DFT results

Formula, Symmetry, System, Method, ΔE (PBEsol) with respect to the trial's reported lower-lying structure [meV/atom]
DyTl, Pm-3m, compare: structure, PBEsol against the same structure relaxed again, -28
monoclinic CoGe, C2/m, compare: structure, PBEsol against the same structure relaxed again, -9
Fe2P-type Pt2Ge, P-62m, compare: structure, PBEsol against the same structure relaxed again, 27